Computed values

LAK on r2SCAN geometries run on amorphous InGaZnO4, In atom (bonded to 6 O; 3.40 Å from the defect) at interstitial H (charge -1; as H on metal; nearest metals Ga at 1.6 Å, Ga at 2.6 Å, In at 2.7 Å, Zn at 2.9 Å and Ga at 3.0 Å) (remark: such values missed their lab check, which had only other elements; a learned potential made the glass; usually not the lowest form at this charge; the sign means little, as η is near 1) finished: ¹¹⁵In nuclear quadrupole coupling constant (C_Q) = 136 MHz
ωB97M-V//ωB97X-D3(BJ) run on the gas-phase dissociative electron attachment e⁻ + RuH2(PF3)4 → RuH(PF3)4 + H⁻ (remark: not checked against measurements) finished: 0 K thermochemical threshold energy = 2.50 eV
HSE06-D3(BJ)//r2SCAN+rVV10 run on clean rutile TiO2(110) surface, reaction Ti(hfac)4* + 4 H* (on O) → Ti vacancy holding 4 H + Ti(hfac)4(g) at a top Ti atom (originally bonded to 5 O), 1.15 nm² cell (remark: not checked against measurements; crowded by its periodic images; sensitive to the slab's thickness) finished: E_des of the etch product = 2.04 eV
r2SCAN run on Co substitution for Mo at the (112)[1-10] symmetric tilt GB in C11b-type MoSi2, one solute atom per 0.82 nm² (remark: not checked against measurements) finished: energy change on moving the solute from a substitutional site in bulk MoSi2 to the most stable segregation site = -0.57 eV
ωB97M-V without VV10//ωB97X-D3(BJ) run on gaseous TiCl2(NEtMe), name: dichloro(ethylmethylamido)titanium (remark: not checked against measurements) finished: orientationally averaged static electronic polarizability = 16.7 Å³
r2SCAN+rVV10//rev-vdW-DF2 run on reaction Rh(hfac)(CO)2* + O* → Rh(hfac)(CO)* + CO2* on Rh(211), hfac: hexafluoroacetylacetonate (remark: the same calculation in rev-vdW-DF2 missed its lab check; the saddle is only one stage's, and another may be higher; DFT didn't follow the whole path; the slab's lower magnetic state isn't used) finished: activation barrier from reactants adsorbed at infinite separation = 1.41 eV
harmonic transition-state theory on RPBE//rev-vdW-DF2 run on O3* → O2* + O* on Ru(0001) precovered with 5.9 O/nm², 1.02 nm² cell (remark: no saddle, as the path falls straight to the products; may be too fast, as any rise to the separated fragments isn't counted; a reactant or product has no intact minimum) finished: log10(k_rev/s⁻¹) at 300 °C, per site at unit coverages = -6.2
r2SCAN run on In-Ga-O in the amorphous phase (In:Ga at. ratio 1:2), Ga atom (neighbours O at 1.84, 1.93, 1.94, 1.97 and 1.99 Å; nearest metal Ga at 3.02 Å; 2.48 Å from the defect) at interstitial H (charge +1; as a hydroxyl; nearest metals Ga at 2.5 Å, Ga at 2.5 Å, Ga at 2.7 Å, Ga at 3.3 Å and Ga at 3.5 Å) (remark: not checked against measurements; a learned potential made the glass; without the cell's charged background, about 0.2 eV higher per unit of positive charge; with the core hole its sign may differ) finished: initial-state chemical shift of the Ga 1s binding energy from its mean in the defect-free film = 0.15 eV, initial-state Ga 1s core-level binding energy shift relative to the same atom in the defect-free structure = 0.45 eV
HSE06 run on α-quartz SiO2 in P3221, As on Si's site next to interstitial H, charge -1, spin 1/2, about C1 symmetry, nucleus: O with 1 Si at 1.60 Å and 1 As at 1.87 Å, 1.87 Å from the atom with the most spin (remark: this charge is never the stable one) finished: principal component of A(¹⁷O) with the smallest absolute value = 3.62 MHz, principal component of A(¹⁷O) with the second-largest magnitude = 4.54 MHz, ¹⁷O A-tensor eigenvalue of largest magnitude = -13.1 MHz, core correction A_1c to the ¹⁷O Fermi-contact hyperfine coupling = 3.71 MHz
r2SCAN+rVV10 run on pristine Cu(111), reaction Hf(NMe2)4 → C8H23HfN4* + H* (by C-H scission; Hf(NMe2)4 = tetrakis(dimethylamido)hafnium) at a full inhibitor layer of (dimethylamino)dimethyl(octyl)silane (bound by SiMe2(nOct)(NMe2) → SiC12H28N* + ½ H2; 1.3 per nm²), less one molecule per cell,, 1.48 nm² cell finished: reacting C–H bond distance at the saddle point = 1.84 Å, reacting H–Cu bond distance at the saddle point = 1.83 Å, reacting C–Cu bond distance at the saddle point = 3.01 Å
a collision-limit estimate on CCSD(T)//PBE0-D3(BJ) run on gas-phase reaction NbF → Nb + F (remark: not checked against measurements; spin-orbit coupling is treated only roughly) finished: log10(k∞,max/s⁻¹) at 200 °C = -47.1, log10(k∞,max/s⁻¹) at 300 °C = -36.2, log10(k∞,max/s⁻¹) at 400 °C = -28.6
transition-state theory on r2SCAN+rVV10 run on pristine W(110), reaction [S]* + HfCl4 → Cl* + [S]HfCl3* at a full inhibitor layer of benzenethiol (bound by PhSH → C6H5* + S* + ½ H2; 2.0 per nm²), 1.48 nm² cell, gas at 10 Pa (remark: not checked against measurements; with estimated vibrations) finished: log10 of the pre-exponential factor for the reaction from the adsorbed state in s⁻¹ at 250 °C = 13.1, log10 of the forward rate constant from the adsorbed state (s⁻¹) at 250 °C = 11.3
HSE06 on r2SCAN+rVV10 geometries run on substrate-free HfO2 film with a thickness of 8 cation layers, cut parallel to the (101) plane of the polar Pca21 crystal, polar axis c, with 2 × (OH⁻ added on the positive face and H⁺ added on the negative face) per 36 Å² cell (remark: this method missed its lab check; sensitive to the arrangement of H; the k-mesh can miss a band edge) finished: E_vac − E_VBM(bulk) at the positive polar surface = 5.99 eV, ionisation potential from the bulk valence band maximum at the negatively polarised face = 5.99 eV
rev-vdW-DF2//r2SCAN+rVV10 run on WCl5 adsorbate on dimerized Si0.5Ge0.5(100), 2×1 reconstruction, every dimer atom carrying exactly one H, coverage 0.82 per nm², intact (remark: not checked against measurements; one random arrangement of the alloy) finished: adsorption energy E_ads (negative = exothermic) = -0.84 eV
PBEsol run on otherwise H-terminated Si(110), band of the Si-H stretch of SiH bonded to three Si (one mode per cell) at the reacting site after the step Si2H5* → SiH* + SiH4(g) (at two bonded surface atoms (Si-Si2H5 and Si-H)), 1.3 nm² cell (remark: not checked against measurements; the product may have lower forms) finished: IR intensity per cell from the dynamic dipole normal to the surface = 3.5 km/mol
transition-state theory on HSE06-D3(BJ)//r2SCAN+rVV10 run on amorphous WO3 with 4.1 OH per nm² (a model of tungsten's native oxide), reaction [C2H3O2]* + HfCl4 → Cl* + [C2H3O2]HfCl3 at a full inhibitor layer of acetic acid (bound by AcOH + OH* → C2H3O2* + H2O; 3.4 per nm²), less one molecule per cell,, 1.46 nm² cell, gas at 10 Pa (remark: not checked against measurements; a structure isn't fully relaxed; from a constrained structure, not a true saddle; one patch of a glass that a learned potential made; with estimated vibrations) finished: log10 of the forward rate constant from the adsorbed state (s⁻¹) at 250 °C = -1.1
DD-r2SCAN run on wurtzite ZnO in P63mc, F on O's site next to N on O's site, in its lowest form at each charge (remark: not checked against measurements) finished: lowest principal value of the force dipole tensor at defect charge q = 0 (positive when it dilates the crystal) = 4.5 eV, middle principal value of the elastic dipole tensor P_ij at q = 0 (positive = expands the crystal) = 5.0 eV, largest principal value of the elastic dipole tensor in charge state 0 (positive for lattice expansion) = 5.6 eV
HSE06-D3(BJ)//r2SCAN+rVV10 run on bare Si(001)-2×1 surface with one Ga atom occupying the closest equivalent top-layer position that has no bond to the site, reaction AsH3(g) → AsH2* + H* (dissociative adsorption) at the two atoms of one dimer (bare Si and bare Si), 2.36 nm² cell (remark: r2SCAN+rVV10 missed its lab check on barriers) finished: barrier height referenced to the adsorbed state = 0.60 eV, apparent barrier referenced to separated reactants = -0.47 eV, reverse barrier = 2.12 eV
PBE0-D3(BJ)//ωB97X-D3(BJ) run on the product complex of the gas-phase ligand exchange ZrCl4 + AlI3 → ZrCl3I + AlClI2, singlet (remark: not checked against measurements) finished: H_rel (298 K, separated reactants as zero) = -88.0 kJ/mol
ωB97M-V//ωB97X-D3(BJ) run on gas-phase bond fission of IrClBr yielding IrBr + Cl (remark: not checked against measurements) finished: ΔE_diss(0 K) = 3.87 eV
rev-vdW-DF2 run on SiCl2I2(ads) → SiCl2I(ads) + I(ads) on CoSi(100) with mixed Co/Si termination finished: Si-I separation at the saddle point for the dissociating bond = 2.62 Å, magnitude of the TS imaginary frequency with the slab atoms held fixed = 49 cm⁻¹, q_ads(TS), net Bader charge = -0.10 e, zero-point energy contribution to the forward activation barrier = -0.02 eV
PBEsol (partly with r2SCAN force constants) + T-matrix and Boltzmann transport run on β-Si3N4 in P6_3/m, O_N defect, 2c (on the threefold axis) N site, charge +1, no free-carrier scattering, 1e20 defects/cm³, averaged over directions (remark: the same calculation in r2SCAN missed its lab check on dopants that give free carriers; the defect's scattering is probably a little low; this method makes the pure crystal's conductivity far too high) finished: defect contribution to the thermal resistivity at 300 K = 0.54 m K/kW
r2SCAN+rVV10 run on a free-standing (001) film of 6 cation layers cut from monoclinic (P21/c) ZrO2, with 2 H2O taken up on each face per 27 Å² cell (remark: not checked against measurements) finished: surface stress f_xx (x along the 5.13 Å cell edge, tensile > 0) = 0.02 N/m, surface stress perpendicular to the 5.13 Å cell edge (tensile positive) = 1.22 N/m, shear surface stress along the 5.13 Å cell edge (absolute value) = 0.54 N/m
r2SCAN run on amorphous HfO2 between (001)-oriented Ti3AlC electrodes, interface 2 (remark: one small model of the interface) finished: Ti–O bond density at the electrode/oxide interface = 7.2 per nm², mean electrode-to-oxide Ti-O bond length = 2.06 Å